| compound | symmetry | functional | cell volume per atom [Å3/atom] |
|---|---|---|---|
| RhBe | Pm-3m | GGA-PBE | 10.8 |